{"formula": "AgF6HfNa", "sg": "P-31c, trigonal", "xc": "r2SCAN shifted to the HSE06 gap", "n(0)": 1.48, "optical dielectric constant": 2.19, "index of refraction at 589 nm": 1.49, "Δn (long-wavelength limit)": 0.016, "refractive-index anisotropy at 589 nm": 0.016, "Abbe number Vd": 74}
{"formula": "O12TaY6", "sg": "R-3, rhombohedral", "xc": "r2SCAN shifted to the HSE06 gap", "n(0)": 2.18, "optical dielectric constant": 4.77, "index of refraction at 589 nm": 2.72, "Δn (long-wavelength limit)": 0.454, "refractive-index anisotropy at 589 nm": 1.890, "direct absorption onset at α = 1 μm⁻¹ [eV]": 1.73}
{"formula": "Cs3CaMg2Br9", "sg": "P-3m1", "xc": "r2SCAN+rVV10 shifted to the HSE06 gap", "n(0)": 1.80, "optical dielectric constant": 3.23, "index of refraction at 589 nm": 1.83, "Δn (long-wavelength limit)": 0.000, "refractive-index anisotropy at 589 nm": 0.000, "Abbe number Vd": 35}
{"formula": "F6InLa", "sg": "Fm-3m, cubic", "xc": "r2SCAN shifted to the HSE06 gap", "n(0)": 1.38, "optical dielectric constant": 1.91, "index of refraction at 589 nm": 1.39, "Abbe number Vd": 79, "direct absorption onset at α = 1 μm⁻¹ [eV]": 8.87, "theoretical absorption onset relative to the band gap [eV]": 0.72}
{"formula": "uranyl fluoride (UO2F2)", "sg": "R-3m, rhombohedral", "xc": "r2SCAN shifted to the HSE06 gap + spin-orbit coupling", "n(0)": 1.68, "optical dielectric constant": 2.82, "index of refraction at 589 nm": 1.70, "Δn (long-wavelength limit)": 0.299, "refractive-index anisotropy at 589 nm": 0.306, "Abbe number Vd": 58}
{"formula": "Li2ZrS3", "sg": "C2/m", "xc": "r2SCAN shifted to the HSE06 gap", "n(0)": 2.57, "optical dielectric constant": 6.62, "index of refraction at 589 nm": 2.82, "Δn (long-wavelength limit)": 0.139, "refractive-index anisotropy at 589 nm": 0.213, "direct absorption onset at α = 1 μm⁻¹ [eV]": 2.96}
{"formula": "CrF6La", "sg": "R-3m, rhombohedral", "xc": "r2SCAN+U shifted to the HSE06 gap", "n(0)": 1.62, "optical dielectric constant": 2.63, "index of refraction at 589 nm": 1.63, "Δn (long-wavelength limit)": 0.035, "refractive-index anisotropy at 589 nm": 0.037, "Abbe number Vd": 71}
{"formula": "CdCeO8V2", "sg": "I-4m2, tetragonal", "xc": "r2SCAN shifted to the HSE06 gap", "n(0)": 2.20, "optical dielectric constant": 4.83, "index of refraction at 589 nm": 2.31, "Δn (long-wavelength limit)": 0.157, "refractive-index anisotropy at 589 nm": 0.174, "Abbe number Vd": 12}
{"formula": "Br5CuTl", "sg": "C2/c, monoclinic", "xc": "r2SCAN+rVV10 shifted to the HSE06 gap", "n(0)": 2.67, "optical dielectric constant": 7.14, "Δn (long-wavelength limit)": 1.081, "refractive-index anisotropy at 589 nm": 1.215, "direct absorption onset at α = 1 μm⁻¹ [eV]": 1.69, "theoretical absorption onset relative to the band gap [eV]": 0.27}
{"formula": "As3Rb4", "sg": "Cmcm, orthorhombic", "xc": "r2SCAN+rVV10 shifted to the HSE06 gap", "n(0)": 2.77, "optical dielectric constant": 7.66, "index of refraction at 589 nm": 2.15, "Δn (long-wavelength limit)": 0.716, "refractive-index anisotropy at 589 nm": 0.799, "direct absorption onset at α = 1 μm⁻¹ [eV]": 0.87}
{"formula": "MoO(P2O7)", "sg": "Pnma", "xc": "r2SCAN shifted to the HSE06 gap", "n(0)": 1.99, "optical dielectric constant": 3.96, "index of refraction at 589 nm": 2.17, "Δn (long-wavelength limit)": 0.160, "refractive-index anisotropy at 589 nm": 0.425, "direct absorption onset at α = 1 μm⁻¹ [eV]": 2.26}
{"formula": "aluminum niobate (AlNbO4)", "sg": "F-43m, cubic", "xc": "r2SCAN shifted to the HSE06 gap", "n(0)": 1.54, "optical dielectric constant": 2.36, "index of refraction at 589 nm": 1.56, "Abbe number Vd": 36, "direct absorption onset at α = 1 μm⁻¹ [eV]": 6.58, "theoretical absorption onset relative to the band gap [eV]": 0.00}
{"formula": "SeSnTe", "sg": "C2/m, monoclinic", "xc": "r2SCAN+rVV10 shifted to the HSE06 gap", "n(0)": 3.82, "optical dielectric constant": 14.6, "index of refraction at 589 nm": 3.83, "Δn (long-wavelength limit)": 0.360, "refractive-index anisotropy at 589 nm": 0.689, "direct absorption onset at α = 1 μm⁻¹ [eV]": 0.71}
{"formula": "Br2Cs2F2Pb", "sg": "I4/mmm, tetragonal", "xc": "r2SCAN shifted to the HSE06 gap + spin-orbit coupling", "n(0)": 1.82, "optical dielectric constant": 3.31, "index of refraction at 589 nm": 1.88, "Δn (long-wavelength limit)": 0.191, "refractive-index anisotropy at 589 nm": 0.233, "Abbe number Vd": 18}
{"formula": "Cl6Fr3Np", "sg": "C2/m, monoclinic", "xc": "r2SCAN+rVV10 shifted to the HSE06 gap", "n(0)": 1.64, "optical dielectric constant": 2.70, "index of refraction at 589 nm": 1.66, "Δn (long-wavelength limit)": 0.031, "refractive-index anisotropy at 589 nm": 0.036, "Abbe number Vd": 41}
{"formula": "AlSiO3(OH)", "sg": "P21/c", "xc": "r2SCAN shifted to the HSE06 gap", "n(0)": 1.70, "optical dielectric constant": 2.90, "index of refraction at 589 nm": 1.71, "Δn (long-wavelength limit)": 0.026, "refractive-index anisotropy at 589 nm": 0.026, "Abbe number Vd": 100, "experimental value": "AlSiO3(OH) (pianlinite): refractive index 1.539 (at 589 nm, single value)"}
{"formula": "Br8Ca3Mg", "sg": "R-3m, rhombohedral", "xc": "r2SCAN+rVV10 shifted to the HSE06 gap", "n(0)": 1.79, "optical dielectric constant": 3.19, "index of refraction at 589 nm": 1.82, "Δn (long-wavelength limit)": 0.029, "refractive-index anisotropy at 589 nm": 0.031, "Abbe number Vd": 35}
{"formula": "AlGa3P4", "sg": "I-42m, tetragonal", "xc": "r2SCAN shifted to the HSE06 gap", "n(0)": 2.91, "optical dielectric constant": 8.49, "index of refraction at 589 nm": 3.16, "Δn (long-wavelength limit)": 0.000, "refractive-index anisotropy at 589 nm": 0.001, "direct absorption onset at α = 1 μm⁻¹ [eV]": 3.20}
{"formula": "Ga2Na2S6Si", "sg": "Fdd2, orthorhombic", "xc": "r2SCAN shifted to the HSE06 gap", "n(0)": 2.09, "optical dielectric constant": 4.37, "index of refraction at 589 nm": 2.16, "Δn (long-wavelength limit)": 0.023, "refractive-index anisotropy at 589 nm": 0.028, "Abbe number Vd": 21}
{"formula": "Cl6CrLiNa2", "sg": "R3, rhombohedral", "xc": "r2SCAN+U shifted to the HSE06 gap", "n(0)": 1.76, "optical dielectric constant": 3.08, "index of refraction at 589 nm": 1.80, "Δn (long-wavelength limit)": 0.003, "refractive-index anisotropy at 589 nm": 0.004, "Abbe number Vd": 26}
{"formula": "CsFeLuO3", "sg": "Cmcm, orthorhombic", "xc": "r2SCAN+U shifted to the HSE06 gap", "n(0)": 1.92, "optical dielectric constant": 3.70, "index of refraction at 589 nm": 1.99, "Δn (long-wavelength limit)": 0.139, "refractive-index anisotropy at 589 nm": 0.178, "direct absorption onset at α = 1 μm⁻¹ [eV]": 2.76}
{"formula": "CoMnCrO4", "sg": "P4122", "xc": "r2SCAN+U shifted to the HSE06 gap", "n(0)": 2.21, "optical dielectric constant": 4.90, "index of refraction at 589 nm": 2.42, "Δn (long-wavelength limit)": 0.182, "refractive-index anisotropy at 589 nm": 0.309, "direct absorption onset at α = 1 μm⁻¹ [eV]": 2.14}
{"formula": "Cl8K3MgRb3", "sg": "R-3m, rhombohedral", "xc": "r2SCAN+rVV10 shifted to the HSE06 gap", "n(0)": 1.53, "optical dielectric constant": 2.35, "index of refraction at 589 nm": 1.55, "Δn (long-wavelength limit)": 0.004, "refractive-index anisotropy at 589 nm": 0.004, "Abbe number Vd": 51}
{"formula": "cerium(III) vanadium(III) oxide (CeVO3)", "sg": "P21/c, monoclinic", "xc": "r2SCAN+U shifted to the HSE06 gap", "n(0)": 2.23, "optical dielectric constant": 4.96, "index of refraction at 589 nm": 2.32, "Δn (long-wavelength limit)": 0.186, "refractive-index anisotropy at 589 nm": 0.280, "direct absorption onset at α = 1 μm⁻¹ [eV]": 2.75}